compound  symmetry  functional  result
RuIr6Zn  P4/mmm, tetragonal  r2SCAN  average QTAIM charge of Ru 0.45 e; average QTAIM charge of Ir -0.19 e; average QTAIM charge of Zn 0.71 e
Ca2GaRuO6  P2_1/c, monoclinic  r2SCAN  C11 283 GPa; C12 133 GPa; C13 127 GPa; C22 290 GPa; C23 125 GPa; C33 302 GPa